cubic Sc2O3 (Ia-3, cubic), defect pair of a H interstitial and a H interstitial, in its lowest form at each charge by DD-r2SCAN (remark: the pair may not be bound; not checked against measurements) -> relaxation volume at charge +2, Fermi level at the top of the valence band 5.5 Å3, relaxation volume at charge +2, Fermi level at the bottom of the conduction band 8.1 Å3, minimum dE_f/dε over defect orientations for biaxial tensile strain in the (001) plane, q = +2, E_F at the VBM -110 meV/%, max. slope of formation energy vs. (001) biaxial tensile strain across orientational variants of the defect, q = +2, E_F = VBM -52 meV/%, dE_f/dε for uniaxial stress ∥ [110] (ε > 0 in tension, q = +2, E_F = E_VBM, min. over orientations) -61 meV/%, upper limit over orientations of the formation energy vs. tensile strain slope, uniaxial stress along [110], charge +2, Fermi energy at the valence band edge -18 meV/%
HCHO* dissociation to CH2* + O* at the (111) surface of molybdenum by harmonic transition-state theory on rev-vdW-DF2 (remark: this method missed its lab check on barriers) -> 200 °C forward rate constant, log10(k/s⁻¹) 7.4, 300 °C forward rate constant, log10(k/s⁻¹) 8.4, 400 °C forward rate constant, log10(k/s⁻¹) 9.1, log10 of the backward rate constant in site⁻¹ s⁻¹ at 300 °C and unit coverages -1.0, common logarithm of the reaction probability per molecule striking the surface from the gas at 300 °C 0.0
aqueous conversion of [Fe(C2H6O2)(H2O)4]³⁺ (octahedral, sextet, ligand bound by 2 alcohol OH, protonated at coordinated alcohol O ×2) to [Fe(C2H6O2)(H2O)6]³⁺ (pentagonal bipyramidal, sextet, ligand bound by 1 alcohol OH, protonated at alcohol O and coordinated alcohol O), balanced by liquid water; ligand, in any protonation state: ethylene glycol by ωB97M-V/SMD//B3LYP-D4 with no outer waters (remark: not checked against measurements) -> change in standard Gibbs free energy at 25 °C 31.5 kJ mol⁻¹
bixbyite Y2O3, Ni-on-Y substitution, in its lowest form at each charge by HSEsol (remark: not checked against measurements) -> lowest principal value of the elastic dipole tensor for q = +1, E_F = E_VBM (positive = expansive) -20.1 eV, elastic dipole tensor, middle principal component, q = +1, E_F at VBM, positive if the defect expands the lattice -20.1 eV, largest eigenvalue of the defect force-dipole tensor at charge +1, with the Fermi level at the valence band edge (positive when the defect expands the lattice) -16.5 eV
low-density amorphous InGaZnO4 (4.75 g/cm³), O atom (bonded to 2 In and 2 Zn; 2.59 Å from the defect) at an O vacancy (charge 0; the missing O was bonded to 1 In and 3 Zn; nearest metals Zn at 1.6 Å, In at 1.6 Å, Zn at 2.3 Å, Zn at 3.0 Å and Zn at 3.1 Å) by LAK on r2SCAN geometries (remark: such values missed their lab check; a learned potential made the glass; includes a lasting rearrangement of the glass) -> oxygen-17 quadrupolar coupling C_Q 1.16 MHz
HfZrO4 (Pc, monoclinic), defect pair of a C-on-O substitution and a C-on-O substitution, polar orthorhombic phase, Hf and Zr in alternate (001) planes, charge -2, on the O site with 2 Hf at 2.12 to 2.24 Å and 2 Zr at 2.15 to 2.26 Å and the O site with 2 Zr at 2.03 to 2.16 Å and 1 Hf at 2.13 Å by DFT (r2SCAN) -> Bader atomic charge at a single O site (distance to defect centre: 3.0 Å) -1.32 e, Bader atomic charge at a single O site (distance to defect centre: 3.1 Å) -1.32 e, O Bader charge (mean of 2 atoms, 3.2 Å from defect centre) -1.33 e, Bader atomic charge at a single O site (distance to defect centre: 3.3 Å) -1.33 e, Bader atomic charge at a single Hf site (distance to defect centre: 3.5 Å) 2.61 e, Bader atomic charge at a single O site (distance to defect centre: 3.5 Å) -1.32 e
Cu(100) (clean surface), ordered monolayer of the carboxylic acid C3H6O2 (R-COOH → RCOO* + ½ H2, R = ethyl), 3.94 molecules per nm², 1 per cell by BEEF-vdW on rev-vdW-DF2 geometries (remark: not checked against measurements) -> ΔE_rxn per molecule (vs uncoated surface + gas, negative if favourable) -0.71 eV, surface work function prior to functionalisation 4.73 eV
P adatom on Ru(0001), 1.7 P atoms/nm², most stable site by rev-vdW-DF2 -> z(P) − z(top atoms of clean surface) 1.66 Å, nearest-neighbor P–Ru distance 2.31 Å, P Bader charge -0.09 e